Computed values

HISS run on interstitial H in the near-interface region of the Al2O3/In-terminated InP(001) system, 9.1 Å into the InP from interface 1, the upper cation-terminated (001) face of InP against Al2O3, bonded to 1 P at charge +1, bonded to 1 In at charge -1 (remark: one site in one model; a metastable level in HSE06; its depth differs with its charge; the same calculation in HSE06 missed its lab check) finished: thermodynamic charge-state transition energy (0/-1) from the valence band top of InP = 1.17 eV
HISS run on wurtzite GaN (space group P63mc), P on N's site next to a vacancy of Ga, net spin 1 μB at charge 0 and 0 μB at charge -1 (remark: the same atoms are lower as another defect; it has rearranged away from the named sites; such values missed their lab check) finished: vertical photoionisation energy for electron release from charge state -1 = 2.62 eV, vertical emission energy for recombination of a valence band hole with the defect in charge state -1 = 1.44 eV
LAK on r2SCAN geometries run on amorphous In-Ga-O with In:Ga = 1:5, Ga atom (neighbours O at 1.84, 1.85, 1.87 and 1.87 Å; nearest metal Ga at 3.04 Å; 4.63 Å from the defect) at an O vacancy (charge +1; the missing O was bonded to 1 In and 2 Ga; nearest metals In at 2.1 Å, Ga at 2.2 Å, Ga at 2.4 Å, Ga at 2.8 Å and Ga at 2.8 Å) (remark: a learned potential made the glass; this form is never the stable one in HSE06) finished: site-projected s spin magnetisation (PAW sphere) = 0.005 electrons, spin-up minus spin-down p occupancy of the atom's PAW sphere = 0.004 electrons, n_d↑ − n_d↓ in the atom's PAW sphere = 0.001 electrons
PBEsol on rescaled r2SCAN geometries run on an extra F atom in amorphous Ru72B28, mean over cells, most stable site half filled in equilibrium with ideal F2 gas (remark: not checked against measurements; a most stable site has a host atom moved to another place, and a lower one may have been missed; a site's energy may be too low, if the glass itself settled; a learned potential made the glass) finished: log10 gas pressure (bar, 25 °C) = -4.2, log10 gas pressure (bar, 100 °C) = -1.7, log10 gas pressure (bar, 400 °C) = 2.6
HISS run on oxygen vacancy near the interface between amorphous Al2O3 and ZnO(11-20), 3.9 Å into the ZnO from interface 2, at a site bonded to 4 Zn (remark: one site in one model; the same calculation in HSE06 missed its lab check) finished: effective correlation energy U for defect charge q = +1 = -0.49 eV
r²SCAN run on a regular Ge-Ge bond with added NH near the interface of nitrided GeO2 on Ge(001), 1.1 Å into the Ge from interface 2 (remark: one site in one model; a lower structure may be missing; the defect moves or rebonds away from this site; not checked against measurements) finished: reaction energy for passivation exchanging atoms with gas-phase N2 and H2, Fermi level at mid-gap of Ge, exothermic negative = -0.13 eV, energy of passivation by NH3 with release of H2 (exothermic if negative), Fermi level at mid-gap of germanium = 0.86 eV
LAK on r2SCAN geometries run on amorphous In-Ga-O with In:Ga = 1:1, In atom (bonded to 6 O; 3.43 Å from the defect) at interstitial H (charge +1; as a hydroxyl; nearest metals Ga at 2.5 Å, In at 2.6 Å, In at 2.9 Å, Ga at 3.1 Å and Ga at 3.2 Å) (remark: such values missed their lab check, which had only other elements; a learned potential made the glass) finished: ¹¹⁵In quadrupole coupling C_Q (eQV_zz/h) = 205 MHz
rev-vdW-DF2//r2SCAN+rVV10 run on restructured clean β-Si3N4(0001) after a surface uptake of 2.7 HF nm⁻², removal of one surface atom as NH3(g), 1.50 nm² cell (remark: not checked against measurements; a rebuilt layer, which a real surface needn't reach; an upper bound) finished: removal energy of the most easily removed site found, with surface species providing any ligands = 9.39 eV
rev-vdW-DF2//r2SCAN+rVV10 run on fluorinated m-ZrO2(-111) with 18.0 F/nm², reaction Zr(acac)3* + F* + Hacac(g) → Zr(acac)4* + HF(g) at a top Zr atom (originally bonded to 6 F; already out on the surface, 6.4 Å from its lattice site), in a rebuilt form of the surface, 1.33 nm² cell (remark: not checked against measurements; a state may be metastable; crowded by its periodic images; the surface has many rebuilt forms, and lower ones may exist; the surface is metastable, as it has a lower form) finished: ΔE_uptake of the ligand = 0.75 eV
r²SCAN run on In-Ga-Zn oxide (amorphous, 5:1:3 metal atomic ratio), O atom (bonded to 4 In and 1 Zn; 3.08 Å from the defect) at an O vacancy holding one H (charge +1; as H on metal; the missing O was bonded to 2 In and 2 Zn; nearest metals In at 1.9 Å, Zn at 2.0 Å, Zn at 2.4 Å, In at 2.6 Å and Ga at 3.5 Å) (remark: such values missed their lab check; a learned potential made the glass) finished: ¹⁷O quadrupole coupling constant (C_Q) = -2.23 MHz, electric-field-gradient (EFG) asymmetry η = 0.62
r²SCAN run on O vacancy with 2 added H atoms near the amorphous Al2O3/amorphous SiO2 interface, 0.5 Å into the amorphous SiO2 from interface 1 (remark: one site in one model; includes a wider rearrangement of the stack; the same calculation in HSE06 missed its lab check) finished: (+2/0) charge transition level above the VBM of amorphous Al2O3 = 1.93 eV
ωB97M-V/SMD//B3LYP-D4 run on second transition state in the aqueous cleavage of the Si-C bond of Si(OH)3-CH3 (a cluster model of a low-k organosilicate) by acid hydrolysis with H3O⁺, 4 further explicit waters, etchant at 1 mol/L, dissociative path; at this point: H transfer finished: q_IAO(central Si) = 1.97 e, leaving C atom charge (IAO) = -0.69 e
HSE run on 2H-aluminium nitride, Vac_Al–Si_Al pair, net spin 2 μB at charge 0 and 1 μB at charge -1 finished: mass-weighted lattice relaxation ΔQ between the 0 and -1 charge states = 1.21 amu^½ Å, largest atomic displacement between the 0 and -1 charge states = 0.12 angstrom
HSE run on interstitial oxygen near the interface of SiO2 with Si0.5Ge0.5(001) pseudomorphically strained to Si, 0.8 Å into the Si0.5Ge0.5 from interface 2, bonded to 2 Si at charge 0, bonded to 2 Si at charge -2 (remark: one site in one model; the defect moves or rebonds away from this site; its depth differs with its charge) finished: integrated spin density in charge state -1 = 1 μB, O–Si bond length, the shortest bond of the O atom, in charge state -1 = 1.628 angstrom, IAO atomic charge of O for the defect in charge state -1 = -0.90 e, Hirshfeld spin moment of the Ge atom carrying the most spin, charge state -1 = 0.45 μB
GGA-PBEsol run on nickel (space group Fm-3m, No. 225), freestanding NW (wire axis ∥ [100], D = 0.59 nm), 9 atoms per repeat (remark: not checked against measurements) finished: energy ΔE above the bulk crystalline phase (T = 0 K) = 1.320 eV atom⁻¹, effective surface energy γ_eff at 0 K (excess energy per nominal area) = 2.99 J m⁻²
PBE0-D3(BJ)//ωB97X-D3(BJ) run on reactant complex of the gas-phase oxygen transfer IrCp + N2O → IrOCp + N2, triplet (remark: not checked against measurements; strong spin-orbit coupling is left out) finished: relative enthalpy ΔH at 298 K (isolated reactants taken as zero) = -143.2 kJ/mol